Calculations on Pb2SnF8 in C2/m, #12 with HSE06+BSE yield a lowest direct exciton binding energy of 1.116 eV and an index of refraction n at a wavelength of 589 nm accounting for electron-hole attraction of 1.824.